When the reaction Mo((CH3)3CN)2* → Mo(CH3C(CH2)(CH3)N)((CH3)3CN)* + H* on Mo(111) is calculated with rev-vdW-DF2 (remark: this method missed its lab check), the activation barrier from the adsorbed reactant is 0.75 eV.
When the dissociation of adsorbed SiI2N(C(CH3)(NCH(CH3)2))(CH(CH3)2) into adsorbed iPr-amd and adsorbed SiI2 on Co/Si-terminated CoSi(100) (iPr-amd: N,N'-diisopropylacetamidinate) is calculated with RPBE//rev-vdW-DF2 (remark: the barrier may be too low, as DFT didn't follow the whole path), the activation barrier from the adsorbed reactant is 0.28 eV.
When the reaction Rh(EtCp)* → Rh* + (EtCp)* on Rh(211) is calculated with r2SCAN+rVV10//rev-vdW-DF2 (remark: the same calculation in rev-vdW-DF2 missed its lab check; an earlier saddle may be higher; the slab's lower magnetic state isn't used), the activation barrier from the adsorbed reactant is 0.62 eV.
We ran optB88-vdW//rev-vdW-DF2 on the reaction Ru(CH2CHCH)* → Ru* + CH2CHCH* on Ru(0001) (remark: the same calculation in rev-vdW-DF2 missed its lab check) and found that its activation barrier from the adsorbed reactant is 0.26 eV.
We ran r2SCAN+rVV10//rev-vdW-DF2 on the surface dissociation step AlH2F* + * → AlHF* + H* on Al/Rh-terminated RhAl(110) (remark: the same calculation in rev-vdW-DF2 missed its lab check) and found that its activation barrier from the adsorbed reactant is 0.02 eV and its energy of the transition state relative to the gas-phase reactant is -3.56 eV.
We ran RPBE//rev-vdW-DF2 on the reaction CH3NCH2* → CH3NCH* + H* on Ir(111) and found that its activation barrier from the adsorbed reactant is 0.58 eV and its energy of the transition state relative to the gas-phase reactant is -0.27 eV.
We ran rev-vdW-DF2 on *AlH2 → *AlH + *H on RuAl(100) (Al-terminated) (remark: this method missed its lab check) and found that its activation barrier from the adsorbed reactant is 0.82 eV.
We ran RPBE//rev-vdW-DF2 on the reaction Ti(N(CH3)2)4* → Ti(N(CH3)2)3* + N(CH3)2* on Si-terminated C54-TiSi2(111) (remark: the reactant is unbound in this method, so this means little) and found that its activation barrier from the adsorbed reactant is 0.26 eV.
When the reaction Mo((CH3)3CN)2(HN(CH3)2)(NH2)* → Mo((CH3)3CN)2(NH2)* + HN(CH3)2* on Mo/N-terminated β-Mo2N(001) is calculated with optB88-vdW//rev-vdW-DF2 (remark: the same calculation in rev-vdW-DF2 missed its lab check; the program warned about an electronic state; the barrier may be too low, as DFT didn't follow the whole path), the activation barrier from the adsorbed reactant is 0.30 eV.
We ran rev-vdW-DF2 on the CCCC_ad → CCC_ad + C_ad step on the Si-terminated IrSi(011) slab (bulk cell with b < a < c) (remark: this method missed its lab check; the barrier may be too low, as DFT didn't follow the whole path) and found that its activation barrier from the adsorbed reactant is 1.71 eV.
When the reaction AlH3Br* → AlH3* + Br* on Al-terminated Al3Ta(110) is calculated with RPBE//rev-vdW-DF2, the activation barrier from the adsorbed reactant is 0.13 eV.
When *SiFCH3 → *SiCH3 + *F on CoSi2(111) (Si-terminated) is calculated with optB88-vdW//rev-vdW-DF2 (remark: the same calculation in rev-vdW-DF2 missed its lab check), the activation barrier from the adsorbed reactant is 0.81 eV.